Simulation summary

Compound & Space group & Case & Method & CBM depth below vacuum [eV] \\
\hline
silver orthothiophosphate(100) surface & Pmn2_1 & 11.3 Å thick & LAK & 3.51 \\
magnesium silicon arsenide & - & (11-20)-oriented film, roughly 10 angstroms thick, using the ordered phase's crystallographic axes, outermost arsenic atoms replaced by antimony & GGA-PBE & 4.21 \\